First-principles data

Task: estimate the PBEsol result for a cluster of 6 Sb atoms on the bare TaC(100) surface (non-reacted adsorption configuration) (remark: the same calculation in r2SCAN+rVV10 missed its lab check).
Answer: energy of the heaped or upright form less the flat-lying form 0.87 eV

Q: What does r2SCAN+rVV10 give for Ni6 cluster adsorbed on monolayer MoTe2 (non-reacted adsorption configuration) (remark: this method missed its lab check; an atom lies within the surface; rests on an intact structure that is metastable against reacting with the surface; the flat form isn't level)?
A: The energy of the heaped or upright form less the flat-lying form is -1.04 eV.